DFT results

[WC] B2 ruthenium monoaluminide, [110]–[001] shear strain: +4.5%: average DOS within approximately ±0.2 eV of the Fermi level = 0.775 states/eV per atom, mean Fermi velocity ⟨vF⟩ = 5.623 10⁵ m/s, direction-averaged Drude plasma frequency = 7.871 eV, direction-averaged resistivity scaling figure of merit (ρ0λ) = 5.549 10⁻¹⁶ Ω m²
[GGA-PBEsol] AuCu3-type YIn3 in Pm-3m: average DOS within approximately ±0.2 eV of the Fermi level = 0.470 states/eV per atom, shear modulus (VRH average) = 30.41 GPa, E_Hill = 78.53 GPa, c11 = 100.5 GPa, c12 = 43.77 GPa, c44 = 31.86 GPa
[PBE+D3(BJ)] cubic In₃La in Pm-3m, #221, ε = +4.5% along [110], all other strain components zero: average DOS within approximately ±0.2 eV of the Fermi level = 0.528 states/eV per atom, mean Fermi velocity ⟨vF⟩ = 5.750 10⁵ m/s, stress along the uniaxial loading direction (positive for tension) = 3.696 GPa
[r²SCAN] tetragonal WHfTaC₃ in I4mm, #107, at the lattice parameters of TaNbWC₃: average DOS within approximately ±0.2 eV of the Fermi level = 0.298 states/eV per atom